Simulation summary

DFT-HSE06 run on 2H-copper aluminum oxide [P6_3/mmc], H replacing O (H_O), 1 in 16 finished: computed largest spacing between adjacent energy levels near the Fermi level = 2.925 eV, computed HOMO-LUMO energy gap ΔE_HL = 0.000 eV
DFT-r2SCAN run on BaGaAl [P4/nmm] finished: enthalpy of formation = -0.47 eV per atom